Simulation summary

| formula | case | functional | remark | transition-state energy relative to the separated reactants [eV] | activation barrier from the adsorbed state [eV] | E(adsorbed products) − E(separated reactants) [eV] | E(separated products) − E(separated reactants) [eV] |
|---|---|---|---|---|---|---|---|
| amorphous SiO2 with 4.1 OH per nm² | reaction O-[C5H15N2Si]* + Hf(NMe2)4 → O-Hf(NMe2)3* + [C5H15N2Si]NMe2 (Hf(NMe2)4 = tetrakis(dimethylamido)hafnium) at a full inhibitor layer of tris(dimethylamino)(methyl)silane (bound by SiMe(NMe2)3 + H* → SiC5H15N2* + C2H7N; 1.4 per nm²), less one molecule per cell,, 1.45 nm² cell | HSE06-D3(BJ)//r²SCAN+rVV10 | not checked against measurements; one patch of a glass that a learned potential made; the slab has a lower form | 0.59 | 1.92 | -0.24 | -0.22 |